Relaxed structures from a DFT study of Ge on B's site at the As core of the 30° Shockley partial in BAs (F-43m)

They can include metastable forms and reference structures, such as a clean host or a free molecule. Learned potentials proposed many of the starting structures, and made any amorphous part.

The defect in the dipole's cell (As288B287Ge, charge -1), relaxed in r2SCAN:
576
Lattice="18.0959 -16.6167 0.8433 17.1672 16.6167 -0.6945 0 0 13.5337" pbc="T T T"
As 10.568 7.965 -0.265
B 12.538 8.645 -0.167
B 24.263 8.65 -0.216
B 14.582 3.105 -0.057
As 14.532 5.177 -0.113
As 20.403 5.18 -0.093
B 16.487 5.865 -0.091
B 22.341 5.88 -0.139
As 16.467 7.936 -0.103
As 22.324 7.943 -0.148
B 18.421 8.622 -0.099
As 12.55 10.725 -0.145
As 18.424 10.691 -0.075
B 14.525 11.4 -0.082
B 20.375 11.374 -0.094
As 18.514 2.414 -0.021
B 20.448 3.112 -0.047
As 20.393 13.439 -0.035
As 14.568 13.474 -0.013
B 16.541 14.166 0.014
As 10.866 -0.383 0.13
As 16.673 -0.351 0.086
B 12.779 0.33 0.075
B 18.6 0.342 0.066
B 10.942 -2.457 0.234
B 22.657 -2.406 0.223
As 24.712 -5.852 0.381
B 9.049 -5.255 0.379
As 9.039 -3.209 0.356
As 26.687 -3.017 0.423
As 7.096 -5.919 0.493
B 26.684 -5.129 0.473
B 5.164 -2.505 0.638
B 28.706 -2.374 0.776
B 3.274 0.355 0.863
As 5.106 -0.436 1.002
As 34.755 -0.356 0.983
B 32.844 0.352 1.024
As 3.544 2.434 1.022
B 5.554 3.144 1.142
As 28.85 -0.295 1.158
As 5.595 5.215 1.187
B 29.114 3.184 1.296
As 29.141 5.232 1.322
B 7.593 5.863 1.328
B 25.255 5.917 1.44
As 25.243 7.967 1.445
B 9.572 8.666 1.393
As 9.652 2.37 1.507
As 27.181 2.522 1.486
As 11.572 5.174 1.499
As 23.325 5.197 1.539
As 13.521 7.947 1.542
As 21.438 2.423 1.645
B 11.611 3.094 1.568
B 23.362 3.13 1.582
As 17.474 5.175 1.61
B 13.535 5.868 1.56
B 19.42 5.865 1.599
As 19.399 7.932 1.588
B 15.485 8.63 1.585
B 21.346 8.622 1.557
As 15.494 10.705 1.611
As 21.345 10.683 1.578
B 17.457 11.391 1.629
As 7.977 -0.5 1.73
B 21.535 0.351 1.728
As 15.579 2.412 1.66
B 17.523 3.104 1.658
As 17.491 13.465 1.694
B 19.446 14.161 1.687
As 13.748 -0.358 1.791
As 19.605 -0.348 1.759
As 25.398 -0.294 1.752
B 9.834 0.308 1.787
B 15.68 0.34 1.763
As 15.788 -14.174 1.858
B 17.747 -13.474 1.852
As 17.798 -11.402 1.911
B 19.762 -10.712 1.932
B 15.869 -7.944 1.944
As 15.853 -5.876 1.929
B 17.8 -5.184 1.921
As 11.908 -3.133 1.932
As 17.755 -3.113 1.869
B 13.837 -2.43 1.875
B 19.7 -2.42 1.868
B 13.916 -10.698 1.958
As 13.922 -8.635 1.972
As 19.781 -8.637 1.953
B 21.746 -7.948 1.998
As 21.74 -5.87 1.975
B 11.947 -5.201 1.977
B 23.702 -5.172 2.038
As 23.669 -3.092 1.965
B 25.62 -2.357 2.022
As 25.7 -8.655 2.145
B 10.025 -7.967 2.065
As 10.012 -5.912 2.063
B 8.05 -2.512 2.056
As 27.68 -5.852 2.21
B 6.123 -5.256 2.219
B 27.165 0.571 2.173
As 6.136 -3.208 2.267
B 29.666 -5.191 2.379
As 29.704 -3.112 2.453
B 31.706 -2.44 2.531
As 2.333 -0.357 2.541
B 6.305 0.313 2.575
B 0.428 0.351 2.572
As 31.895 -0.355 2.702
B 30.021 0.348 2.779
As 6.542 2.387 2.818
As 30.079 2.451 2.928
B 28.17 5.926 3.031
B 8.576 3.029 3.105
B 26.209 3.289 3.137
As 8.58 5.138 3.066
As 26.21 5.293 3.128
As 10.556 7.952 3.121
B 10.557 5.855 3.155
B 22.346 5.875 3.244
As 22.325 7.937 3.235
B 12.53 8.638 3.219
B 24.271 8.628 3.17
As 12.543 10.723 3.242
As 12.622 2.399 3.304
As 24.328 2.46 3.277
B 14.575 3.101 3.327
B 20.454 3.108 3.334
As 14.529 5.175 3.271
As 20.407 5.177 3.289
B 16.485 5.865 3.292
As 16.467 7.937 3.28
B 18.422 8.625 3.284
As 18.429 10.697 3.308
B 14.519 11.399 3.306
B 20.381 11.386 3.289
As 20.412 13.459 3.348
B 18.617 0.343 3.442
B 24.363 0.369 3.39
As 18.519 2.414 3.36
As 14.559 13.474 3.378
B 16.531 14.167 3.405
As 18.695 -14.175 3.536
B 16.764 -2.423 3.547
As 10.792 -0.38 3.521
As 16.682 -0.351 3.461
As 22.48 -0.336 3.457
B 12.734 0.327 3.466
B 14.846 -13.465 3.577
B 20.677 -13.476 3.565
As 14.882 -11.397 3.628
As 20.733 -11.402 3.627
B 16.832 -10.707 3.612
As 16.845 -8.636 3.632
B 18.799 -7.946 3.639
As 18.787 -5.875 3.622
B 14.871 -5.188 3.618
B 20.741 -5.184 3.646
As 14.827 -3.119 3.569
As 20.698 -3.112 3.586
B 10.916 -2.45 3.622
B 22.644 -2.406 3.61
B 22.708 -10.708 3.702
As 11.005 -8.644 3.734
As 22.733 -8.631 3.711
B 12.947 -7.947 3.673
As 12.931 -5.885 3.659
B 24.71 -7.948 3.803
As 24.714 -5.853 3.765
B 9.033 -5.227 3.775
As 8.998 -3.16 3.758
As 26.702 -3.03 3.8
As 7.096 -5.934 3.881
B 26.69 -5.136 3.854
B 5.195 -2.473 4.005
B 27.226 0.566 3.997
B 28.733 -2.391 4.138
As 5.295 -0.385 4.195
B 3.376 0.341 4.221
As 34.724 -0.355 4.399
As 28.98 -0.318 4.418
B 32.809 0.352 4.442
As 3.55 2.429 4.403
B 5.552 3.115 4.489
B 29.134 3.192 4.643
As 5.597 5.193 4.556
As 27.213 2.515 4.715
As 29.148 5.235 4.689
B 7.584 5.855 4.71
As 25.244 7.96 4.849
B 9.567 8.663 4.779
As 9.622 2.347 4.888
B 11.595 3.079 4.948
As 11.561 5.162 4.882
As 23.323 5.196 4.931
B 13.529 5.861 4.942
B 25.254 5.915 4.853
As 13.518 7.94 4.925
B 21.344 8.62 4.939
As 25.524 -0.279 5.012
As 15.582 2.411 5.038
As 21.434 2.422 5.036
B 17.525 3.104 5.039
B 23.357 3.131 4.972
As 17.475 5.174 4.991
B 19.421 5.864 4.98
As 19.399 7.931 4.97
B 15.484 8.626 4.967
As 15.496 10.701 4.993
As 21.342 10.682 4.961
B 17.458 11.39 5.011
B 15.689 0.339 5.133
B 21.518 0.35 5.134
As 17.497 13.464 5.074
B 19.454 14.161 5.065
B 17.741 -13.472 5.244
As 13.76 -0.36 5.155
As 19.597 -0.349 5.158
B 9.784 0.291 5.217
As 15.78 -14.173 5.251
As 17.795 -11.4 5.297
B 13.92 -10.695 5.335
B 19.759 -10.709 5.318
As 19.781 -8.634 5.338
B 15.87 -7.944 5.326
As 15.855 -5.877 5.31
B 17.8 -5.185 5.303
As 11.911 -3.139 5.305
As 17.756 -3.115 5.251
As 23.682 -3.08 5.344
B 13.84 -2.433 5.252
B 19.698 -2.42 5.253
As 13.925 -8.635 5.352
B 10.028 -7.98 5.442
B 21.745 -7.941 5.385
As 10.019 -5.93 5.434
As 21.742 -5.863 5.36
B 11.95 -5.208 5.356
B 23.708 -5.164 5.419
B 25.645 -2.343 5.386
As 25.697 -8.661 5.528
B 8.044 -2.546 5.519
As 27.675 -5.852 5.597
B 6.117 -5.258 5.599
As 6.122 -3.208 5.65
B 29.657 -5.187 5.768
As 29.689 -3.102 5.849
B 31.684 -2.434 5.922
As 8.048 -0.555 5.947
As 2.382 -0.359 5.889
B 0.472 0.349 5.933
B 6.236 0.326 5.888
As 31.79 -0.341 6.117
B 29.845 0.384 6.201
As 6.528 2.389 6.186
As 30.028 2.465 6.318
As 8.576 5.134 6.449
B 28.18 5.901 6.409
B 8.57 3.027 6.486
B 26.27 3.116 6.51
As 26.245 5.197 6.505
B 10.555 5.85 6.537
As 10.555 7.948 6.503
B 24.263 8.634 6.55
B 22.34 5.875 6.627
As 22.322 7.936 6.618
B 12.53 8.634 6.6
As 12.545 10.718 6.621
B 24.512 0.381 6.739
As 12.633 2.398 6.68
As 18.516 2.413 6.743
As 24.349 2.441 6.653
B 14.582 3.103 6.707
B 20.449 3.11 6.718
As 14.531 5.175 6.653
As 20.402 5.178 6.673
B 16.487 5.865 6.675
As 16.467 7.936 6.663
B 18.422 8.624 6.667
As 18.426 10.695 6.692
B 14.521 11.397 6.684
B 20.378 11.382 6.672
As 20.403 13.454 6.73
As 16.683 -0.353 6.839
As 22.56 -0.336 6.818
B 12.797 0.327 6.838
B 18.606 0.341 6.824
As 14.565 13.472 6.753
B 16.536 14.166 6.779
As 18.705 -14.176 6.915
B 20.68 -13.478 6.944
As 14.831 -3.124 6.947
B 16.766 -2.425 6.927
As 10.887 -0.386 6.896
B 14.822 -13.47 6.965
As 14.872 -11.398 7.014
As 20.735 -11.405 7.008
B 16.826 -10.708 6.997
As 16.843 -8.636 7.016
B 18.798 -7.945 7.023
As 12.934 -5.894 7.038
As 18.788 -5.873 7.006
B 14.872 -5.193 6.999
B 20.743 -5.179 7.03
As 20.703 -3.106 6.968
B 10.938 -2.471 7.006
B 22.657 -2.406 6.99
B 22.712 -10.723 7.076
As 11.007 -8.665 7.112
As 22.734 -8.639 7.092
B 12.948 -7.957 7.054
As 24.711 -5.853 7.149
As 9.045 -3.273 7.136
B 24.708 -7.951 7.185
B 9.058 -5.301 7.155
B 26.683 -5.13 7.24
As 26.686 -3.017 7.19
As 7.096 -5.941 7.258
B 5.18 -2.476 7.377
B 28.705 -2.374 7.544
As 5.227 -0.372 7.519
B 3.333 0.345 7.608
As 34.747 -0.355 7.747
B 32.838 0.353 7.791
As 3.544 2.43 7.788
As 28.848 -0.295 7.926
B 5.552 3.108 7.871
As 5.596 5.187 7.937
B 29.114 3.184 8.063
As 29.141 5.232 8.087
B 7.584 5.852 8.093
B 25.255 5.91 8.207
As 25.246 7.955 8.211
B 9.568 8.661 8.159
As 9.651 2.354 8.265
As 27.18 2.522 8.254
B 11.615 3.086 8.329
B 23.361 3.128 8.349
As 11.569 5.166 8.263
As 23.324 5.193 8.306
B 13.534 5.865 8.325
As 13.519 7.943 8.308
B 21.345 8.616 8.322
As 21.343 10.676 8.342
As 15.588 2.412 8.421
As 21.437 2.421 8.411
B 17.528 3.105 8.422
As 17.476 5.175 8.375
B 19.421 5.864 8.365
As 19.399 7.93 8.354
B 15.484 8.629 8.35
As 15.493 10.704 8.376
B 17.455 11.39 8.394
B 19.444 14.159 8.447
As 13.8 -0.362 8.534
As 19.605 -0.348 8.524
As 25.396 -0.294 8.52
B 15.712 0.34 8.515
B 21.535 0.35 8.494
As 17.49 13.465 8.457
As 15.787 -14.173 8.626
B 17.746 -13.472 8.621
As 17.757 -3.114 8.634
B 13.857 -2.437 8.633
B 19.7 -2.42 8.634
B 9.914 0.305 8.58
As 17.796 -11.401 8.679
B 13.916 -10.698 8.724
B 19.76 -10.712 8.7
As 13.923 -8.637 8.738
As 19.78 -8.637 8.721
B 15.868 -7.944 8.711
As 15.854 -5.877 8.695
As 21.738 -5.869 8.743
B 11.96 -5.221 8.738
B 17.8 -5.184 8.687
As 11.933 -3.152 8.687
As 23.667 -3.091 8.733
B 10.038 -8.006 8.823
B 21.744 -7.946 8.765
As 10.037 -5.971 8.815
B 23.701 -5.171 8.805
B 8.078 -2.623 8.845
B 25.619 -2.356 8.789
As 8.095 -0.591 8.788
As 25.697 -8.663 8.911
B 27.164 0.57 8.942
As 27.678 -5.855 8.977
B 6.121 -5.27 8.974
As 6.128 -3.224 9.011
B 29.664 -5.193 9.145
As 29.703 -3.113 9.22
B 6.276 0.301 9.183
B 31.705 -2.441 9.297
As 2.349 -0.361 9.274
B 0.439 0.349 9.319
As 31.894 -0.355 9.468
B 30.02 0.349 9.547
As 6.554 2.369 9.558
As 30.078 2.452 9.696
As 8.583 5.133 9.829
B 28.172 5.921 9.801
B 8.589 3.02 9.867
B 26.208 3.288 9.906
As 26.209 5.291 9.898
B 10.561 5.852 9.919
As 10.557 7.951 9.886
B 24.269 8.621 9.935
As 24.327 2.459 10.045
As 14.536 5.179 10.035
B 22.346 5.872 10.011
As 16.468 7.937 10.046
As 22.325 7.933 10.001
B 12.531 8.638 9.985
B 18.422 8.623 10.05
As 12.543 10.723 10.008
As 12.647 2.403 10.063
As 18.52 2.414 10.128
B 14.591 3.108 10.09
B 20.454 3.108 10.102
As 20.406 5.176 10.056
B 16.489 5.866 10.058
As 18.425 10.691 10.073
B 14.519 11.399 10.072
B 20.376 11.375 10.052
As 20.401 13.441 10.104
As 14.56 13.474 10.144
As 16.69 -0.351 10.229
As 22.478 -0.336 10.225
B 12.845 0.333 10.203
B 18.62 0.343 10.211
B 24.361 0.369 10.158
B 16.533 14.165 10.169
As 18.698 -14.178 10.301
B 14.846 -13.464 10.345
B 20.681 -13.481 10.331
As 14.835 -3.121 10.336
B 16.769 -2.423 10.314
As 10.962 -0.38 10.254
As 14.88 -11.396 10.397
As 20.734 -11.406 10.393
B 16.831 -10.706 10.38
As 16.844 -8.636 10.4
B 12.949 -7.952 10.442
B 18.798 -7.946 10.406
As 12.937 -5.891 10.427
As 18.786 -5.874 10.39
B 14.875 -5.19 10.386
B 20.74 -5.184 10.414
As 20.696 -3.112 10.354
B 10.959 -2.474 10.375
B 22.642 -2.406 10.378
B 22.71 -10.72 10.455
As 11.01 -8.654 10.506
As 22.734 -8.637 10.473
As 24.714 -5.853 10.531
B 9.069 -5.326 10.518
As 9.069 -3.307 10.488
B 24.709 -7.95 10.567
As 7.1 -5.942 10.641
B 26.689 -5.136 10.62
As 26.701 -3.031 10.567
B 5.178 -2.508 10.728
As 5.231 -0.434 10.815
B 27.225 0.566 10.766
B 28.733 -2.391 10.905
B 3.352 0.334 10.964
As 34.736 -0.357 11.156
As 28.981 -0.318 11.186
B 32.817 0.351 11.204
As 3.559 2.42 11.171
B 5.568 3.107 11.244
As 5.601 5.195 11.311
B 29.133 3.193 11.414
As 27.213 2.515 11.484
As 29.147 5.237 11.462
B 7.594 5.86 11.473
B 9.571 8.666 11.544
As 8.269 -0.658 11.579
As 9.665 2.354 11.648
As 11.576 5.172 11.645
B 25.253 5.917 11.622
As 25.244 7.963 11.619
B 11.621 3.092 11.712
B 23.356 3.131 11.741
As 23.322 5.197 11.699
B 13.539 5.868 11.707
B 19.422 5.866 11.747
As 13.523 7.945 11.691
As 19.401 7.934 11.737
B 15.487 8.629 11.733
B 21.348 8.624 11.705
As 21.347 10.688 11.725
As 25.523 -0.279 11.779
As 15.586 2.413 11.808
As 21.433 2.422 11.804
B 17.528 3.106 11.807
As 17.476 5.176 11.759
As 15.497 10.702 11.759
B 17.459 11.389 11.777
As 17.498 13.462 11.839
B 19.457 14.152 11.829
As 13.78 -0.359 11.934
As 19.594 -0.348 11.929
B 9.983 0.297 11.916
B 15.701 0.341 11.909
B 21.516 0.35 11.904
As 15.782 -14.174 12.017
B 17.743 -13.475 12.009
As 17.754 -3.114 12.022
B 13.851 -2.433 12.02
B 19.697 -2.42 12.023
As 17.796 -11.402 12.064
B 13.919 -10.694 12.105
B 19.76 -10.711 12.084
As 13.924 -8.634 12.123
As 19.781 -8.635 12.104
B 15.869 -7.943 12.095
B 21.747 -7.945 12.148
As 15.854 -5.876 12.081
As 21.743 -5.866 12.126
B 11.955 -5.212 12.125
B 17.799 -5.184 12.072
As 11.926 -3.143 12.077
As 23.681 -3.08 12.111
B 10.033 -7.988 12.219
As 10.028 -5.945 12.213
B 23.708 -5.165 12.185
B 8.113 -2.598 12.179
B 25.645 -2.344 12.153
As 25.7 -8.658 12.292
As 27.676 -5.85 12.362
B 6.124 -5.238 12.363
As 6.14 -3.175 12.396
B 29.659 -5.186 12.534
As 29.691 -3.101 12.615
B 31.687 -2.433 12.689
As 2.386 -0.37 12.651
B 0.478 0.345 12.696
Ge 6.548 0.237 12.823
As 31.797 -0.342 12.882
B 29.85 0.383 12.968
As 6.61 2.586 13.001
As 30.03 2.465 13.086
As 8.614 5.177 13.214
B 28.178 5.908 13.184
B 8.644 3.089 13.26
B 26.27 3.118 13.277
As 26.244 5.201 13.274
B 10.58 5.878 13.304
As 24.349 2.442 13.42
B 24.512 0.382 13.506
As 12.633 2.402 13.453
As 22.56 -0.336 13.586
As 18.708 -14.18 13.68
B 14.823 -13.471 13.732
B 20.684 -13.481 13.709
As 14.826 -3.12 13.724
As 20.703 -3.107 13.736
B 16.762 -2.423 13.7
As 14.873 -11.399 13.781
As 20.738 -11.406 13.774
B 16.827 -10.709 13.764
B 22.715 -10.725 13.842
As 16.843 -8.637 13.783
B 12.945 -7.952 13.827
B 18.799 -7.946 13.79
As 12.929 -5.888 13.814
As 18.788 -5.873 13.773
B 14.869 -5.189 13.771
B 20.744 -5.181 13.796
As 11.004 -8.655 13.893
As 22.736 -8.639 13.856
B 24.711 -7.95 13.95
